First-principles data

| formula | system | functional | remark | result |
|---|---|---|---|---|
| Ru (0001), bare | reaction Hf(NMe2)4 → Hf(NMe2)3* + NMe2* (Hf(NMe2)4 = tetrakis(dimethylamido)hafnium) at a full inhibitor layer of acetylacetone (enol) (bound by Hacac → C5H7O2* + ½ H2; 2.5 per nm²), less one molecule per cell,, 1.57 nm² supercell | rev-vdW-DF2//r2SCAN+rVV10 | not checked against measurements; from a constrained structure, not a true saddle; the inhibitors move aside, over an unknown barrier | apparent barrier (transition state vs. separated reactants) 0.94 eV; surface reaction barrier starting from the adsorbed state 1.76 eV; TS energy on the inhibited surface relative to that on the uninhibited surface, each at its best site 3.50 eV |
| amorphous SiO2 surface with an OH density of 4.1 nm⁻² | reaction Mo(CO)6 → Mo(CO)5* + CO at a full inhibitor layer of (dimethylamino)trimethylsilane (bound by SiMe3(NMe2) + H* → SiC3H9* + C2H7N; 2.8 per nm²), less one molecule per cell,, 1.45 nm² supercell | HSE06-D3(BJ)//r2SCAN+rVV10 | not checked against measurements; one patch of a glass that a learned potential made; the slab has a lower form | apparent barrier (transition state vs. separated reactants) 0.74 eV; surface reaction barrier starting from the adsorbed state 1.43 eV; TS energy on the inhibited surface relative to that on the uninhibited surface, each at its best site 0.49 eV; reaction energy before product desorption, relative to the separated reactants 0.48 eV; overall reaction energy, separated reactants to separated products 0.67 eV |
| amorphous HfO2 with 6.7 OH per nm² | reaction O-H* + HfCl4 → O-HfCl3* + HCl at a full inhibitor layer of ethanethiol (bound by EtSH + OH* → C2H5S* + H2O; 3.3 per nm²), 1.19 nm² cell | r2SCAN+rVV10 | not checked against measurements; from a constrained structure, not a true saddle; one patch of a glass that a learned potential made | apparent barrier (transition state vs. separated reactants) -0.79 eV; surface reaction barrier starting from the adsorbed state 0.64 eV; TS energy on the inhibited surface relative to that on the uninhibited surface, each at its best site 0.85 eV |
| bare W(110) | reaction Hf(NEtMe)4 → Hf(NEtMe)3* + NEtMe* (Hf(NEtMe)4 = tetrakis(ethylmethylamido)hafnium) at a full inhibitor layer of butanal (bound by butanal → C4H7O* + ½ H2; 4.0 per nm²), less one molecule per cell,, 1.48 nm² cell | optB88-vdW//r2SCAN+rVV10 | not checked against measurements; from a constrained structure, not a true saddle | apparent barrier (transition state vs. separated reactants) 2.49 eV; surface reaction barrier starting from the adsorbed state 3.84 eV; TS energy on the inhibited surface relative to that on the uninhibited surface, each at its best site 5.17 eV |